DFT results

compound  space group  case  functional  remark  result
wurtzite GaN  P6_3mc  iron–fluorine complex (Fe_Ga–F_i), charge -1, spin 5/2, about Cs symmetry, nucleus: F with 1 Fe at 1.95 Å and 2 Ga at 1.99 Å, part of the defect, 1.95 Å from the atom with the most spin  HSE06  -  net spin on the atom (in its Voronoi cell) 0.069 electrons; net s spin on the atom (in its PAW sphere) 0.004 electrons; net p spin on the atom (in its PAW sphere) 0.055 electrons
4H-SiC (P63mc) with Mg on 2.78% of the Si sites (1.3×10²¹ cm⁻³)  -  periodic array of neutral dopants, site beside 4 C (quasi-cubic), at the undoped r2SCAN lattice, site symmetry 3m, no spin-orbit coupling  HSE06 on r²SCAN geometries  not checked against measurements; another form is close in energy, and other methods may prefer it  shift of the conduction band edge on doping (aligned at the host's cores) 0.056 eV; spectral weight kept by the conduction band edge 98 %; share of the conduction band edge on Mg 0.6 %; spin splitting of the conduction band edge (minority minus majority) 0.006 eV
the reaction Ru(acac)2(CO)2* → Ru(acac)(CO)2* + acac* on Al-terminated RuAl(100) precovered with 14.9 Al per nm²  -  1.61 nm² cell, acac: acetylacetonate  r²SCAN+rVV10//rev-vdW-DF2  the same calculation in rev-vdW-DF2 missed its lab check on clean surfaces' barriers; the layer is metastable; the clean surface was searched harder than the layer; DFT didn't follow the whole path; it binds differently on the clean surface  energy of the transition state less that on the clean surface, both relative to the gas 2.07 eV
monoclinic ZrO2  P2_1/c  gallium–silicon complex (Ga_Zr–Si_Zr), charge -1, atom: Ga with 6 O at 1.92 to 2.09 Å, part of the defect  PBEsol ΔSCF on r²SCAN geometries  such values missed their lab check, which had only other elements  core-level Ga 2p binding-energy shift (relative to Ga on Zr's site at charge -1) -0.07 eV
Ge(111) with one H bonded to every outermost Ge atom  -  etch step (*Ge)SiCl3 + Cl(g) → *Ge• + SiCl4(g) (Cl• breaking the last Si-Ge back bond, from the Si side), A = 1.25 nm² per surface cell  HSE06-D3(BJ)//r²SCAN+rVV10  not checked against measurements; its electronic state is in doubt; without the halogen atom's spin-orbit coupling  reaction energy (from the separated reactants to the separated products) -1.19 eV; reaction energy (from the separated reactants to the adsorbed products, before desorption) -1.61 eV
rock-salt PbSe  -  ruthenium interstitial, chemical potentials referenced to the elemental phases  rev-vdW-DF2 with HSE06 band edges  a lower state may be missing; not checked against measurements  formation energy with Fermi level in mid gap 3.14 eV; most stable charge with Fermi level in mid gap 1 e
monoclinic HfO2  P21/c  Lu on Hf's site next to Si on Hf's site, charge 0, spin 1/2, about C1 symmetry, nucleus: O with 1 Si at 1.74 Å, 1 Hf at 2.24 Å and 1 Lu at 2.85 Å, 2.12 Å from the atom with the most spin  HSE06  a lower, rearranged state exists  net p spin on the atom (in its PAW sphere) 0.409 electrons
ferroelectric Pca2_1 Hf0.5Zr0.5O2(001) film sandwiched between W(110) electrodes under short-circuit conditions  -  8 cation planes, ordered cation sublattice, film's in-plane lattice imposed on bcc W, abrupt monodomain model, top interface with Sc on all outermost cation sites and a deficit of 1/2 O per such site, P (from cubic fluorite) pointing away from the bottom interface  r²SCAN+rVV10  not checked against measurements; the film became distorted at an interface  out-of-plane polarization in the film's middle as a share of the bulk's 87 %